Q: What does LAK on r2SCAN geometries give for an In atom (bonded to 6 O; 3.17 Å from the defect) at interstitial H (charge -1; as H on metal; nearest metals Zn at 1.8 Å, In at 2.0 Å, Ga at 2.8 Å, Ga at 3.1 Å and In at 3.2 Å) in InGaZnO₄ with an amorphous structure (remark: such values missed their lab check, which had only other elements; a learned potential made the glass; usually not the lowest form at this charge)?
A: The ¹¹⁵In quadrupole coupling C_Q (eQV_zz/h) is -258 MHz.